| crystal | space group | system | functional | remark | result |
|---|---|---|---|---|---|
| ScZrIr2 | No. 123 | - | LDA | - | density of states within about 0.2 eV of the Fermi level 0.518 states/eV per atom; mean Fermi velocity 4.796 10⁵ m/s |
| LaCo2SnSi | I4mm | on the lattice of LaCo2SiGe | mBEEF | - | density of states within about 0.2 eV of the Fermi level 0.460 states/eV per atom |
| Au2In3 | P-3m1 | on the lattice of Ir2In3 | PBEsol | - | density of states within about 0.2 eV of the Fermi level 0.349 states/eV per atom; Drude plasma energy (mean over directions) 7.060 eV; Drude plasma energy (in the basal plane) 7.065 eV; Drude plasma energy (along c) 7.048 eV; resistivity times mean free path, ρλ (mean over directions) 11.22 10⁻¹⁶ Ω m²; resistivity times mean free path, ρλ (in the basal plane) 11.73 10⁻¹⁶ Ω m² |
| Mn4ZnSSeTe3 | No. 8 | - | PBEsol | not the ground state | density of states within about 0.2 eV of the Fermi level 0.450 states/eV per atom; spin polarisation near the Fermi level -54.52 %; largest spin moment on one atom 4.308 μB |
| MgRh5 | No. 189 | - | TM | - | density of states within about 0.2 eV of the Fermi level 1.210 states/eV per atom |
| Rh2CuAl | Fm-3m | - | PBEsol | - | density of states within about 0.2 eV of the Fermi level 0.987 states/eV per atom; mean Fermi velocity 3.462 10⁵ m/s |
| MnFe2Co3 | No. 123 | biaxial ε∥ = +1.2%, (110) plane | PBEsol | - | density of states within about 0.2 eV of the Fermi level 0.499 states/eV per atom; spin polarisation near the Fermi level 23.85 %; largest spin moment on one atom 3.049 μB; energy relative to the unstrained cell 3.982 meV/atom; mean in-plane stress, positive in tension 4.827 GPa |
| Cu3TiS2Te2 | No. 35 | - | PBEsol | - | density of states within about 0.2 eV of the Fermi level 0.521 states/eV per atom; shear modulus (Hill average) 19.21 GPa; Young's modulus (Hill average) 48.98 GPa; Poisson's ratio (Hill average) 0.275; longitudinal speed of sound in a polycrystal 3.398 km/s; transverse speed of sound in a polycrystal 1.893 km/s |
| Cu5Ga | No. 65 | biaxial ε∥ = +1%, (001) plane | r2SCAN | - | density of states within about 0.2 eV of the Fermi level 0.309 states/eV per atom; energy relative to the unstrained cell 1.421 meV/atom; mean in-plane stress, positive in tension 1.558 GPa |
| SrPt2ZnAl | No. 119 | - | LAK | - | density of states within about 0.2 eV of the Fermi level 0.386 states/eV per atom |
| Pb2TiNbO6 | No. 123 | biaxial ε∥ = +2%, (001) plane | AM05 | - | density of states within about 0.2 eV of the Fermi level 0.262 states/eV per atom |
| Hf2Ge | No. 140 | +4.5% strain applied along the [100] axis | MS0 | doubtful | density of states within about 0.2 eV of the Fermi level 0.355 states/eV per atom |
| YAuSn | No. 186 | - | optB86b-vdW | - | density of states within about 0.2 eV of the Fermi level 0.193 states/eV per atom |
| Ag2SnGeAs2 | No. 1 | - | r2SCAN | - | density of states within about 0.2 eV of the Fermi level 0.152 states/eV per atom |
| Sc3Sb2Se | Immm | - | optB86b-vdW | - | density of states within about 0.2 eV of the Fermi level 0.391 states/eV per atom |
| Ta5Pt | No. 12 | (100) plane strained biaxially by +1.5%, remaining dimensions unchanged | N12 | - | density of states within about 0.2 eV of the Fermi level 0.695 states/eV per atom; energy relative to the unstrained cell 10.83 meV/atom; mean in-plane stress, positive in tension 7.016 GPa |